interstitial-type H defect near the interface of an orthorhombic HfO2(100) layer on non-crystalline SiO2 (6.4 Å into the amorphous SiO2 from interface 1, bonded to 1 O at charge +1, bonded to 1 Si at charge -1) was studied in HISS (remark: one site in one model; a metastable level in HSE06; the H stays a proton, with its electrons on the stack's own atoms; its depth differs with its charge; the same calculation in HSE06 missed its lab check), where its CTL (0/-1) relative to the o-HfO2 VBM equals 4.49 eV.